{"compound": "a single Bi adatom at a B step (with a triangular microfacet) of Ag(111)", "method": "transition-state theory on r²SCAN+rVV10", "remark": "this method missed its lab check on barriers; the prefactor is assumed, and may be tenfold off; only a scale, as the barrier is under 3 kT", "exchange rate per path for step descent at 25 °C [s⁻¹]": 9.2e+11, "exchange rate per path for step descent at 100 °C [s⁻¹]": 9.7e+11, "exchange rate per path for step descent at 250 °C [s⁻¹]": 1e+12, "exchange rate per path for step descent at 400 °C [s⁻¹]": 1.1e+12}
{"compound": "single Sb atom adsorbed at the B step edge (triangular microfacet) of Au(111)", "method": "transition-state theory on r²SCAN+rVV10", "remark": "this method missed its lab check on barriers; the prefactor is assumed, and may be tenfold off", "exchange rate per path for step descent at 25 °C [s⁻¹]": 4.1e+08, "exchange rate per path for step descent at 100 °C [s⁻¹]": 2.4e+09, "exchange rate per path for step descent at 250 °C [s⁻¹]": 1.8e+10, "exchange rate per path for step descent at 400 °C [s⁻¹]": 5.3e+10}